RPBE gives diffusion of Ta along the (11-23)[1-100] symmetric tilt GB in hcp Ru (remark: the same calculation in r2SCAN missed its lab check) a ΔE for moving the solute from its most stable bulk Ru site to the segregation site (negative = downhill) of -0.80 eV.
RPBE gives P diffusion along the coincidence interface of Ru(0001) with Si-terminated 3C-SiC(111) (matched at 4:3 surface cells, rotated by 30°, SiC strained by 1.4% and 1.4%) (remark: the same calculation in r2SCAN missed its lab check; an idealized interface) a ΔE for moving the solute from its most stable bulk Ru site to the segregation site (negative = downhill) of -0.94 eV.
RPBE predicts that interphase-boundary diffusion of P along coincidence-matched Ru(0001)/Ti-terminated TiN(111) (16:13 coincidence cell, rotation angle 13.9°, TiN strained by 0.3% and 0.3%) (remark: the same calculation in r2SCAN missed its lab check; an idealized interface) has a ΔE for moving the solute from its most stable bulk Ru site to the segregation site (negative = downhill) of -1.30 eV.